DFT results

reaction Ru(EtCp)(dmpd)* + H* → Ru(EtCp)* + Hdmpd* on Ru(10-15), Hdmpd: 2,4-dimethyl-1,3-pentadiene, dmpd: 2,4-dimethylpentadienyl
functional: harmonic transition-state theory on optB88-vdW//rev-vdW-DF2
remark: the same calculation in rev-vdW-DF2 missed its lab check on barriers; the barrier may be far too high, as the path may not begin at the reactant's lowest pose; only an estimate, as no saddle converged
common logarithm of the rate constant of the forward reaction in s⁻¹ per site, at 200 °C and unit coverages: -5.4
common logarithm of the rate constant of the forward reaction in s⁻¹ per site, at 300 °C and unit coverages: -2.2
common logarithm of the rate constant of the forward reaction in s⁻¹ per site, at 400 °C and unit coverages: 0.1
log10 of the backward rate constant in site⁻¹ s⁻¹ at 300 °C and unit coverages: -16.0

MoO(N(CH3)2)* → Mo(N(CH3)2)* + O* on Mo(110)
functional: harmonic transition-state theory on optB88-vdW//rev-vdW-DF2
remark: the same calculation in rev-vdW-DF2 missed its lab check on barriers; no saddle, as the path falls straight to the products
log10 of the forward rate constant in s⁻¹ at 200 °C: 8.7
log10 of the forward rate constant in s⁻¹ at 300 °C: 9.4
log10 of the forward rate constant in s⁻¹ at 400 °C: 9.9
log10 of the backward rate constant in site⁻¹ s⁻¹ at 300 °C and unit coverages: 9.4